When a substitutional phosphorus impurity on a host site 0.7 Å below the stepped (321) face of molybdenum is calculated with r2SCAN+rVV10 on rescaled rev-vdW-DF2 geometries (remark: the same calculation in rev-vdW-DF2 missed its lab check on pure metals), the substitutional impurity formation energy (μ_P set by gaseous PH$_{3}$ minus 3/2 H$_{2}$, μ_Mo by bulk solid Mo) is -1.92 eV and the segregation energy relative to the equivalent site 4.0 Å below the surface (negative if this site is favored) is -2.02 eV.
We ran a collision-limit estimate on ωB97M(2)//PBE0-D3(BJ) on the gas-phase reaction Ni(dmap)2 → Ni(dmap) + dmap (dmap: 1-dimethylamino-2-propoxo) (remark: not checked against measurements; a ground state's spin is unsure) and found that its log10 of the upper limit to the high-pressure-limit rate constant (s⁻¹) at 200 °C is -29.5, its log10 of the upper limit to the high-pressure-limit rate constant (s⁻¹) at 300 °C is -20.4 and its log10 of the upper limit to the high-pressure-limit rate constant (s⁻¹) at 400 °C is -14.1.